First-principles data

SiN:H (amorphous, H content 20 at.%, model Si₄₄N₆₂H₂₆), reaction Si-H + HF → Si-F + H2 of one molecule with one Si-H bond, for one representative 1.47 Å bond, attacked Si with Si–H 1.47 Å and Si–N 1.72, 1.75 and 1.85 Å, leaving H bonded to 1 Si by transition-state theory on r2SCAN+rVV10 (remark: not checked against measurements; the glass is a bond-switching model; other bonds change too; no tunnelling or back reaction) -> log10(A/s⁻¹) at 900 °C (ZPE term included in A) 13.6
bare Si(001)-2×1, band of the antisymmetric stretch of H bonded to two Si (one mode per cell) at the reacting site after the step Si2H6(g) → Si2H5* + H* (at the two atoms of one dimer (bare Si and bare Ge)), A_cell = 2.4 nm² by DFT-PBEsol (remark: the product may have lower forms) -> harmonic vibrational frequency 1731 cm-1
neutral Li atom interacting with a neutral Ta atom in vacuum, lowest electronic state found, interaction energy divided by the bare nuclear Coulomb repulsion by scalar-relativistic r2SCAN (remark: not checked against measurements) -> Coulomb screening function at an internuclear distance of 0.125 Å 0.365, Coulomb screening function at an internuclear distance of 0.15 Å 0.313, Coulomb screening function at an internuclear distance of 0.2 Å 0.231, Coulomb screening function at an internuclear distance of 0.25 Å 0.174, Coulomb screening function at an internuclear distance of 0.3 Å 0.136, Coulomb screening function at an internuclear distance of 0.35 Å 0.109
Mo6 cluster on Al(111), lowest-energy 3D or upright configuration by r2SCAN+rVV10 -> minimum intra-cluster Mo-Mo bond length 2.36 angstrom, shortest adsorbate–Al(surface) distance 2.53 angstrom, μ_spin(cluster), Hirshfeld 0.0 μB, adhesion energy from a single-point free-cluster reference at the supported geometry (positive if bound) 12.62 eV
gas-phase dissociation TaF4(OSiMe3) → TaF3(OSiMe3) + F by ωB97M-V//ωB97X-D3(BJ) (remark: not checked against measurements) -> bond dissociation energy at 0 K 6.11 eV
alpha-MoSi2 in I4/mmm, averaged over orientations, single crystal with fully diffuse surfaces by r2SCAN + a Boltzmann size-effect model (remark: not checked against measurements; its bulk resistivity comes from a calculation that missed its lab check) -> resistivity at 295 K for a film thickness of 5 nm 69.9 μΩ cm, resistivity at 295 K for a film thickness of 10 nm 45.1 μΩ cm, resistivity at 295 K for a film thickness of 20 nm 31.1 μΩ cm, resistivity at 295 K for a film thickness of 50 nm 21.9 μΩ cm
HfO₄Zr in Pc, no. 7, vacant Zr site adjacent to a vacant O site, polar orthorhombic phase, Hf and Zr in alternate (001) planes, charge -1, spin 1/2, on the O site with 1 Hf and 2 Zr at a mean 2.11 Å, about C1 symmetry, nucleus: Zr with 8 O at 2.04 to 2.73 Å, 2.73 Å from the atom with the most spin by DD-PBE0 on HSE06 geometries (remark: this charge is never the stable one; the isotropic part is numerically unsure by about 3 MHz; the isotropic part lacks core polarization) -> ⁹¹Zr isotropic hyperfine coupling constant 4.50 MHz
zinc-blende AsGa, P atom occupying an As lattice site, charge q = 0, n_def = 1×10²⁰ cm⁻³ by r2SCAN + T-matrix and Boltzmann transport (remark: this method missed its lab check) -> average inverse relaxation time for phonon-defect scattering at 0.5 THz (force-constant change ΔK only) 0.00038 ns⁻¹, average inverse relaxation time for phonon-defect scattering at 1 THz (force-constant change ΔK only) 0.0078 ns⁻¹, average inverse relaxation time for phonon-defect scattering at 1.5 THz (force-constant change ΔK only) 0.070 ns⁻¹, average inverse relaxation time for phonon-defect scattering at 2 THz (force-constant change ΔK only) 0.80 ns⁻¹, average inverse relaxation time for phonon-defect scattering at 3 THz (force-constant change ΔK only) 4.2 ns⁻¹, average inverse relaxation time for phonon-defect scattering at 4 THz (force-constant change ΔK only) 0.051 ns⁻¹
clean Ru(0001), surface Ru atom (bonded to 9 Ru, and to C of the adsorbate; level with the adsorbate-free surface's top heavy atom; one of 3 alike) beside reacted ZnMe2 (split into CH3Zn (on Ru) and CH3 (on Ru)), surface coverage 0.99 nm⁻² by RPBE ΔSCF on r2SCAN+rVV10 geometries (remark: its lab check passed, but had no case like this; other products may be lower) -> Fermi-referenced Ru 3d5/2 XPS binding energy calibrated to a single measured peak 279.79 eV, Ru 3d5/2 BE shift from the substrate signal -0.21 eV
reaction TiCpCl3* + H* → TiCl3* + CpH* on Si-terminated C54-TiSi2(111) by optB88-vdW//rev-vdW-DF2 (remark: the same calculation in rev-vdW-DF2 missed its lab check; the path may rise further; only an estimate, as no saddle converged) -> activation energy relative to the separately adsorbed reactants 2.05 eV
hydroxylated m-HfO₂(001) at a bridging OH coverage of 7.6 nm⁻², Sn atom (in C6H18N3Sn; bonded to 3 N, and to 3 O of the surface) of the adsorbed product of the step O-H* + Sn(NMe2)4 → O-Sn(NMe2)3* + HNMe2, surface coverage 0.95 nm⁻² by PBEsol ΔSCF on r2SCAN+rVV10 geometries (remark: its lab check passed, but had no case like this; its calibration, in a metal, may not carry over; the product may have lower forms) -> Sn 3d5/2 core-electron binding energy (CEBE) from the adsorbate-free substrate's vacuum level on a scale anchored to one measured line 490.86 eV
5-layer stack of WSe2 in AbA CaC AbA BcB CaC stacking, sites labeled bottom to top, uppercase for anions and lowercase for cations by HSE06 on r2SCAN+rVV10 geometries (remark: not checked against measurements) -> ΔV (electrostatic potential averaged over atomic sites, layer 2 − layer 1, counted from the bottom) 51.5 mV, ΔV (electrostatic potential averaged over atomic sites, layer 3 − layer 2, counted from the bottom) -45.1 mV, ΔV (electrostatic potential averaged over atomic sites, layer 4 − layer 3, counted from the bottom) -46.4 mV, ΔV (electrostatic potential averaged over atomic sites, layer 5 − layer 4, counted from the bottom) -52.5 mV
InGaZnO₄ in a low-density amorphous state at 5.24 g/cm³, Zn atom (bonded to 4 O at 1.89 to 2.02 Å), quenched structure 4, no defects by r2SCAN with semicore states (remark: such values missed their lab check; a learned potential made the glass; the sign means little, as η is near 1) -> electric quadrupole interaction constant C_Q(⁶⁷Zn) 20.0 MHz
gaseous MoCl5(NHtBu), name: (tert-butylamido)pentachloromolybdenum by ωB97M-V//ωB97X-D3(BJ) (remark: not checked against measurements; the neutral has a lower form; the ion is at best metastable) -> ionization energy (adiabatic, cation rearranged) 7.87 eV
bare NiAl(110) surface, O atom (bonded to 2 Al and Ni of the surface) of reacted CO2 (split into O (on Al and Ni) and CO (on Ni)), surface coverage 1.08 nm⁻² by RPBE ΔSCF on r2SCAN+rVV10 geometries (remark: its lab check passed, but had no case like this; other products may be lower) -> Fermi-referenced O 1s XPS binding energy calibrated to a single measured peak 529.78 eV
Br₃Ir in C2/m, no. 12 by rev-vdW-DF2 (remark: not checked against measurements; has imaginary modes) -> E_form (from solid Ir and Br₂ gas) -0.5 eV/atom
anion dissociation (TaBr₅⁻ → TaBr₄ + Br⁻, gas phase) by ωB97M-V//ωB97X-D3(BJ) (remark: not checked against measurements) -> dissociation energy D_0 2.38 eV
OH-terminated amorphous SiO₂ (4.1 OH nm⁻²), benzenethiol adsorbed, slab cell with a surface area of 1.45 nm² by transition-state theory on HSE06-D3(BJ)//r2SCAN+rVV10 (remark: not checked against measurements; one patch of a glass that a learned potential made; the slab has a lower form) -> molecular desorption activation energy from the local Arrhenius slope at 250 °C 0.99 eV, 150 °C rate constant for desorption as the intact molecule, as log10(k/s⁻¹) 5.6, 250 °C rate constant for desorption as the intact molecule, as log10(k/s⁻¹) 7.9, 350 °C rate constant for desorption as the intact molecule, as log10(k/s⁻¹) 9.4, 450 °C rate constant for desorption as the intact molecule, as log10(k/s⁻¹) 10.5
Mo in Im-3m, no. 229, vacancy adjacent to substitutional W, in the lowest-energy configuration along its migration path by RPBE (remark: a rival form or path lies close; the same calculation in PBEsol missed its lab check) -> relaxation volume ΔV_rel -5.3 Å^3
the gas-phase dissociation Mo(cod)(CO)2⁺ → Mo(CO)2 + cod⁺, cod: 1,5-cyclooctadiene by ωB97M-V//ωB97X-D3(BJ) (remark: not checked against measurements; a ground state's spin is unsure) -> dissociation energy D_0 5.19 eV
gas-phase dissociation Hf(NMe2)(OH)⁺ → Hf(NMe2) + OH⁺ by ωB97M-V//ωB97X-D3(BJ) (remark: not checked against measurements) -> dissociation energy D_0 12.42 eV
CoSi in P2₁3, no. 198, isolated 1.75 nm thick (100) slab, film of 32 atomic layers, two mixed Co/Si surfaces cut 1.32 Å above the underlying Co/Si layer, current along the more poorly conducting in-plane <100> direction at 300 K, site-projected using atomic spheres by DFT-r2SCAN (remark: magnetic here, unlike the bulk, perhaps spuriously; functionals differ widely on its moments) -> layer-resolved ballistic conductance fraction (layer 7 from the top, Co plane) 3.1 %, layer-resolved ballistic conductance fraction (layer 8 from the top, Si plane) 0.2 %, layer-resolved ballistic conductance fraction (layer 9 from the top, Si plane) 0.2 %, layer-resolved ballistic conductance fraction (layer 10 from the top, Co plane) 3.7 %, layer-resolved ballistic conductance fraction (layer 11 from the top, Co plane) 3.3 %, layer-resolved ballistic conductance fraction (layer 12 from the top, Si plane) 0.2 %
interstitially incorporated Mo in amorphous Zn₂SiO₄, mean of per-cell minimum-energy sites by DD-PBE0 on r2SCAN geometries (remark: not checked against measurements; a learned potential made the glass) -> (4+/3+) transition level above the valence band 2.13 eV
amorphous Ga-Zn oxide (Ga:Zn = 1:2), O atom (bonded to 1 Ga and 3 Zn; 3.26 Å from the defect) at interstitial H (charge +1; as a hydroxyl; nearest metals Zn at 2.5 Å, Zn at 2.7 Å, Zn at 2.8 Å, Ga at 2.8 Å and Ga at 3.1 Å) by DFT-r2SCAN (remark: not checked against measurements; a learned potential made the glass; includes a lasting rearrangement of the glass; without the cell's charged background, about 0.2 eV higher per unit of positive charge; with the core hole its sign may differ) -> initial-state ΔBE(O 1s) vs. the O mean in the defect-free film 0.01 eV, O 1s BE shift (initial state only, same atom, defective minus pristine) 0.02 eV